DFT results

| crystal | symmetry | theory | hole mass (along [1−10]) [m_e] | hole mass (at 13° from [111]) [m_e] | hole mass (at 12° from [11−1]) [m_e] |
|---|---|---|---|---|---|
| C12H20N2O6 | P-1 | r²SCAN+rVV10 | 2.2 | 19 | 33 |